Simulation summary

Q: What does PBEsol give for In6P5As in P3m1 (remark: doubtful: the gap is so narrow that the bands may be inverted)?
A: The electron effective mass is 0.03 m_e.

Q: What does PBE give for TaGaO4 in Cmc2_1?
A: The electron effective mass is 0.67 m_e.

Q: What does LDA give for NbYPb2O6 in Fm-3m?
A: The electron effective mass is 0.27 m_e.

Task: estimate the LDA result for AlGaPSb in Pmm2 (remark: doubtful: the gap is so narrow that the bands may be inverted).
Answer: electron effective mass 0.15 m_e

Task: estimate the GLLB-SC result for a sheet of ZnSnS2.
Answer: electron effective mass 0.60 m_e

Task: estimate the revTPSS result for Sn2GeSiO8 in Pm (-0.75% equibiaxial strain in (001)).
Answer: electron effective mass 0.24 m_e

Task: estimate the PBE result for NbLaO4 in Cmmm.
Answer: electron effective mass 0.77 m_e

Q: What does rVV10 give for ZrHfO4 in Pc (pressure: 16 GPa)?
A: The electron effective mass is 0.90 m_e.